When an arsenic dangling bond with two Ga neighbours and one Al neighbour plus an added F atom, near an Al₂O₃/GaAs(001) (As-terminated) interface (in GaAs, 1.0 Å from the lower As-terminated GaAs(001)/Al₂O₃ interface (no. 2)) is calculated with DFT (r2SCAN) (remark: one site in one model; a lower structure may be missing; the passivant doesn't stay bonded at the defect; includes a wider rearrangement of the stack; the defect moves or rebonds away from this site; the same calculation in HSE06 missed its lab check), the transition level above valence band of GaAs (-1/-2) is 0.56 eV.

We ran DFT (r2SCAN) on the arsenic vacancy near the interface between HfO₂ and Ga-terminated GaAs(001) (IF 1, upper cation-terminated (001) GaAs face against HfO₂, depth 7.6 Å in GaAs, NN: 4 Ga) (remark: one site in one model; a metastable level in HSE06; the same calculation in HSE06 missed its lab check) and found that its transition level above valence band of GaAs (+1/0) is 0.41 eV and its transition level above valence band of GaAs (0/-1) is 0.35 eV.

We ran HISS on an As vacancy near the interface of pseudomorphic Al0.25Ga0.75As on GaAs(001) (0.7 Å into the GaAs from interface 1, at a site bonded to 4 Ga) (remark: one site in one model; a metastable level in HSE06; the defect moves or rebonds away from this site; not converged with the cell's size; the same calculation in HSE06 missed its lab check) and found that its transition level above valence band of GaAs (-1/-2) is 1.28 eV and its transition level above valence band of GaAs (-2/-3) is 0.82 eV.